Computed values

[r2SCAN+rVV10] adsorbate-free (-111) face of monoclinic-phase HfO2, band of the skeletal bend at N bonded to two C, Hf and Si (mixed with the skeletal bend at Si bonded to two C, N and O; one mode per cell) at the reacting site after the step SiMe2(NMe2)2 → SiMe2(NMe2)* + NMe2*, slab model with a cell area of 1.3 nm² (remark: not checked against measurements; the product may have lower forms): infrared intensity (per cell, field normal to the surface) = 3.0 km/mol
[GGA-PBEsol] OH-terminated α-cristobalite SiO2(101) with 4.9 single Si-OH groups per nm², band of the O-H stretch of weakly hydrogen-bonded OH bonded to Si (the lower in wavenumber of 2 such; one mode per cell) at the reacting site before the step Mg-O-H* + Hf(NMe2)4 → Mg-O-Hf(NMe2)3* + HNMe2 (earlier: MgCp2 binds at O-H and loses Cp as CpH, then H2O replaces the grafted group's Cp with OH, releasing CpH), slab model with a cell area of 1.6 nm² (remark: not checked against measurements; other bonds also changed, which the equation doesn't show): infrared intensity (per cell, field normal to the surface) = 0.0 km/mol
[r2SCAN+rVV10] Mo(110) with O occupying threefold hollows at half-monolayer coverage, (2×1), band of the N-H stretch of NH bonded to two Mo and N (one mode per cell) at the reacting site after the step N2H4 → NHNH2* + H* (N2H4 dissociates at a bond to H), slab model with a cell area of 1.1 nm² (remark: not checked against measurements; the product may have lower forms): infrared intensity (per cell, field normal to the surface) = 2.4 km/mol
[GGA-PBEsol] β-Si3N4(0001) functionalized with NH2 at 6.0/nm² and NH at 6.0/nm², band of the C-H stretch of CH2 bonded to C and N (mixed with the symmetric C-H stretch of CH3 bonded to N; the lower in wavenumber of 2 such; 2 modes per cell) at the reacting site before the step N-Hf(NH2)(NEtMe)2* + NH3 → N-Hf(NH2)2(NEtMe)* + HNEtMe (earlier: Hf(NEtMe)4 binds at N-H and loses NEtMe as HNEtMe, then NH3 replaces the grafted group's NEtMe with NH2, releasing HNEtMe), slab model with a cell area of 1.5 nm² (remark: not checked against measurements): infrared intensity (per cell, field normal to the surface) = 13 km/mol
[GGA-PBEsol] clean 2×1-reconstructed Si(001) surface, band of the antisymmetric deformation of CH3 bonded to Si (2 modes per cell) at the reacting site after the step SiH3CH3(g) → SiH2CH3* + H* (at neighbouring atoms of two dimers in one row (bare Si and bare Ge)), slab model with a cell area of 2.4 nm² (remark: not checked against measurements; the product may have lower forms): infrared intensity (per cell, field normal to the surface) = 0.1 km/mol
[GGA-PBEsol] hydroxylated α-Al2O3(0001) slab bearing 15.3 bridging OH per square nanometer of surface, band of the wag of CH2 bonded to two C (one mode per cell) at the reacting site after the step O-H* + Si(nPr)Cl3 → O-Si(nPr)Cl2* + HCl, slab model with a cell area of 1.4 nm² (remark: not checked against measurements; the product may have lower forms; rough, from few k-points): infrared intensity (per cell, summed over both in-plane directions) = 6.2 km/mol
[r2SCAN+rVV10] OH-terminated amorphous InGaZnO4 (6.9 OH nm⁻²), band of the Zn-O stretch of O bonded to Al and two Zn (2 modes per cell) at the reacting site after the step O-H* + O-AlCl2* → (O)2AlCl* + HCl (earlier: AlCl3 monomer binds at O-H and loses Cl as HCl), slab model with a cell area of 1.2 nm² (remark: not checked against measurements; one small patch, and a learned potential made the glass; other bonds also changed, which the equation doesn't show; the product may have lower forms): infrared intensity (per cell, field normal to the surface) = 29 km/mol